Q: What does r²SCAN give for a randomly mixed alloy of CuGa(S$_{1-x}$Se$_{x}$)$_{2}$ (x = 0.104) in I$\bar{4}$2d, #122?
A: The formation energy from the elements is -0.7 eV per atom.